According to rSCAN, Cu2TiSnO6 (Pmm2) (remark: not the ground state) has a largest spin moment on one atom of 0.655 μB.
At the DFT (PBEsol) level, rubidium chromium sulfide (RbCrS2) (R3m, rhombohedral) shows a largest spin moment on one atom of 2.846 μB.